First-principles data

[mTASK] Bi4As2O3 [P-3m1]: direction-averaged hole mass m_h (harmonic mean) = 0.401 m0
[DFT-r2SCAN] tetragonal LaVMnP₂ [I4̄m2], in the SrVMnP₂ lattice (remark: doubtful): total magnetic moment per atom = 0.2 μ_B/atom